DFT results

r²SCAN run on monoclinic Sc4CuAu3Ga4 (No. 6) finished: mean bond length at the Cu site for 10-fold coordination = 2.805 angstrom, mean bond length at the Au site for 10-fold coordination = 2.855 angstrom